DFT results

Compound  System  Functional  Remark  Core-level Hf 4f7/2 binding energy (from the vacuum level of the adsorbate-free surface, calibrated to one measured line) [eV]
bare monoclinic HfO2(-111)  surface Hf atom (bonded to 6 O, and to Cl of the adsorbate; 1.1 Å below the adsorbate-free surface's top heavy atom; one of 2 alike) beside intact adsorbed TaCl5, coverage 0.76 per nm²  HSE06 ΔSCF on r2SCAN+rVV10 geometries  its lab check passed, but had no case like this; its calibration, in a metal, may not carry over; less sure for a transition metal in a compound  21.67